| formula | space group | functional | result |
|---|---|---|---|
| AgPb | #123 | DFT-PBE | density of states within about 0.4 eV of the Fermi level 0.382 states/eV per atom |
| TaTi2B6 | R-3m | DFT-PBEsol | density of states within about 0.4 eV of the Fermi level 0.212 states/eV per atom; shear modulus (Hill average) 261.2 GPa; Young's modulus (Hill average) 600.4 GPa; highest zone-centre vibration of the computed cell 898.0 cm⁻¹; energy of mixing from TiB2 and TaB2 in the P6/mmm structure -36.62 meV/atom; Poisson's ratio (Hill average) 0.149 |
| Y4Se3S | #221 | DFT-PBEsol | density of states within about 0.4 eV of the Fermi level 0.449 states/eV per atom; shear modulus (Hill average) 37.48 GPa; Young's modulus (Hill average) 98.95 GPa; highest zone-centre vibration of the computed cell 243.8 cm⁻¹; energy of mixing from YS and YSe in the Fm-3m structure 17.95 meV/atom; Poisson's ratio (Hill average) 0.320 |
| B2 rhodium aluminide | - | WC | density of states within about 0.4 eV of the Fermi level 0.322 states/eV per atom |
| KBa3 | #225 | optB88-vdW | density of states within about 0.4 eV of the Fermi level 1.418 states/eV per atom; energy of mixing from K and Ba in the Im-3m structure 78.40 meV/atom |
| antiperovskite La3InN | - | optB88-vdW | density of states within about 0.4 eV of the Fermi level 0.527 states/eV per atom |
| ZrNb2B6 | #166 | DFT-PBE | density of states within about 0.4 eV of the Fermi level 0.283 states/eV per atom; energy of mixing from ZrB2 and NbB2 in the P6/mmm structure 1.508 meV/atom |
| LaPd2Pb | #123 | optB88-vdW | density of states within about 0.4 eV of the Fermi level 0.580 states/eV per atom; highest zone-centre vibration of the computed cell 119.6 cm⁻¹ |
| AlB2 (aluminum diboride) | #191 | DFT (LDA) | density of states within about 0.4 eV of the Fermi level 0.121 states/eV per atom |
| La6AlInN2 | #225 | optB88-vdW | density of states within about 0.4 eV of the Fermi level 0.533 states/eV per atom |
| 3C-silver | - | DFT-r2SCAN | density of states within about 0.4 eV of the Fermi level 0.279 states/eV per atom |
| Sc4Se3N | #221 | DFT-PBE | density of states within about 0.4 eV of the Fermi level 0.476 states/eV per atom |